We ran CHGNet 0.3.0 (machine-learned potential) on Ag2Cu3NiSn2 in #38 ((001)-plane biaxial strain: +2%, cell clamped out of plane) and found that its energy relative to the unstrained cell is 7.924 meV/atom and its mean in-plane stress, positive in tension is 3.770 GPa.
We ran WC on ordered Hf0.5Zr0.5O2 in #115 ((100)-plane biaxial strain: +3%, cell clamped out of plane) and found that its energy relative to the unstrained cell is 23.64 meV/atom and its mean in-plane stress, positive in tension is 10.33 GPa.
We ran DFT (LDA) on ordered Sn0.75Ge0.25S0.5Se1.5 in #164 (-0.8% equibiaxial strain in (0001)) and found that its energy relative to the unstrained cell is 1.120 meV/atom and its mean in-plane stress, positive in tension is -1.040 GPa.
We ran PET-MAD-S 1.6+D3(BJ) (machine-learned potential) on ordered ZnS0.2Se0.8 in #160 (-0.5% equibiaxial strain in (0001)) and found that its energy relative to the unstrained cell is 0.479 meV/atom and its mean in-plane stress, positive in tension is -0.704 GPa.